{"compound": "Cs2MnF4", "space_group": "I4/mmm", "method": "HSEsol", "elastic Debye temperature [K]": 224.6}
{"compound": "lead silicide (PbSi4)", "space_group": "Imm2", "method": "PBEsol", "elastic Debye temperature [K]": 356.4}
{"compound": "CdLi2SiTe4", "space_group": "I-42m", "method": "PBEsol+D3(BJ)", "elastic Debye temperature [K]": 171.0}
{"compound": "lanthanum rhodium hydride (LaRhH6)", "space_group": "R-3m", "method": "HSE06", "elastic Debye temperature [K]": 453.8}
{"compound": "Mg2PSb3", "space_group": "Cmc21", "method": "r2SCAN", "elastic Debye temperature [K]": 205.9}
{"compound": "platinum silicide (PtSi2)", "space_group": "Pnnm", "system": "in the unit cell of PtGe2", "method": "PBEsol", "elastic Debye temperature [K]": 349.1}
{"compound": "intermetallic CuPtNi2Al2", "space_group": "Amm2", "method": "PBEsol", "elastic Debye temperature [K]": 403.8}
{"compound": "intermetallic TiTaNi5Pt", "space_group": "Pmm2", "method": "r2SCAN", "elastic Debye temperature [K]": 366.6}
{"compound": "Sc2BiS", "space_group": "R-3m", "method": "r2SCAN", "elastic Debye temperature [K]": 325.9}
{"compound": "intermetallic Pt3In", "space_group": "I4/mmm", "method": "rev-vdW-DF2", "elastic Debye temperature [K]": 226.2, "measured": "Pt3In (Cu3Au type, Pm-3m): Debye temperature = 272 K (calorimetric, extrapolated to 0 K)"}
{"compound": "intermetallic FePdAl2", "space_group": "P4/mmm", "method": "HSE06", "elastic Debye temperature [K]": 552.0}
{"compound": "Br2I2Na2Zn", "space_group": "P1", "method": "PBEsol", "elastic Debye temperature [K]": 77.20}
{"compound": "intermetallic TaSn2", "space_group": "Fddd", "method": "PBEsol", "elastic Debye temperature [K]": 275.3}
{"compound": "Y6As2P3Te", "space_group": "C2/m", "method": "PBEsol", "elastic Debye temperature [K]": 375.8}
{"compound": "intermetallic La3Rh2CdGa2", "space_group": "Amm2", "method": "PBEsol", "elastic Debye temperature [K]": 188.8}
{"compound": "intermetallic Rh5Ni", "space_group": "Cmmm", "method": "r2SCAN", "elastic Debye temperature [K]": 472.7}
{"compound": "ordered Cd0.75Hg0.25Se", "space_group": "R3m", "method": "HSE06", "elastic Debye temperature [K]": 179.5}
{"compound": "rubidium cadmium arsenide (Rb4CdAs2)", "space_group": "R-3m", "method": "HSE06", "elastic Debye temperature [K]": 133.1}
{"compound": "Mg5VO6", "space_group": "C2/m", "method": "PBEsol", "elastic Debye temperature [K]": 860.7}
{"compound": "La3Ru2Sn3", "space_group": "C2/m", "method": "HSE06", "elastic Debye temperature [K]": 238.4}
{"compound": "B3Ga4N7", "space_group": "R3m", "method": "PBEsol", "elastic Debye temperature [K]": 711.2}
{"compound": "intermetallic Au4AgGa", "space_group": "Cmmm", "method": "r2SCAN", "elastic Debye temperature [K]": 143.0}
{"compound": "intermetallic Hf2TiRu", "space_group": "P4/mmm", "method": "r2SCAN", "elastic Debye temperature [K]": 305.2}
{"compound": "lead mercury telluride (Pb3HgTe4)", "space_group": "P-1", "system": "P-1 ordering", "method": "GFN1-xTB (tight binding)", "remark": "doubtful", "elastic Debye temperature [K]": 224.3}